Computed values

r2SCAN+rVV10 run on trigonal As2O6Ra(10-11) [#162], 3.5 Å film finished: valence band maximum below the vacuum level = 6.95 eV
LDA run on trigonal AlGaSSe [#156], two-dimensional structure, 1 layer (remark: doubtful) finished: valence band maximum below the vacuum level = 5.53 eV
LAK run on Mo2Se6W, two-dimensional structure finished: valence band maximum below the vacuum level = 5.38 eV
r2SCAN run on InSe, two-dimensional structure finished: valence band maximum below the vacuum level = 6.21 eV
r2SCAN run on monoclinic Ag2GeTe3(010) [#9], 20.0 Å film finished: valence band maximum below the vacuum level = 5.06 eV
HISS run on monoclinic CdSe6Sn5(010) [#12], 18.8 Å film finished: valence band maximum below the vacuum level = 4.70 eV
r2SCAN+D4 run on tetragonal Al2AsInP2(100) [#119], 8.0 Å film finished: valence band maximum below the vacuum level = 5.62 eV
HSE06 run on hexagonal N2W(10-11) [#181], 11.9 Å film finished: valence band maximum below the vacuum level = 5.15 eV